Calculated properties

At the r²SCAN level, Pd migration by the interstitial mechanism in WSi2 in I4/mmm (remark: not checked against measurements; may not be converged with the cell's size) shows a solution energy at the highest saddle (against bulk Pd) of 7.76 eV.
According to RPBE on r2SCAN geometries, In migration by the interstitial mechanism in TiB2 in P6/mmm (remark: not checked against measurements; may not be converged with the cell's size) has a solution energy at the highest saddle (against bulk In) of 16.82 eV.
According to r²SCAN, interstitial nickel diffusion in tantalum (Ta) in P4$_{2}$/mnm (remark: not checked against measurements; a lower path may be missing) has a solution energy at the highest saddle (against bulk Ni) of 2.48 eV.